* H at an interstitial site in amorphous InGaZnO$_4$ formed by cooling at 270 K/ps, number of atoms: 168, sample index: 7: r2SCAN + transition-state theory (remark: a learned potential made the glass; the activation energy is too high, to judge by measurements) log10 D (cm²/s) at 100 °C, q = +1 -16.1, log10 D (cm²/s) at 200 °C, q = +1 -13.1, log10 D (cm²/s) at 300 °C, q = +1 -11.1, log10 D (cm²/s) at 400 °C, q = +1 -9.7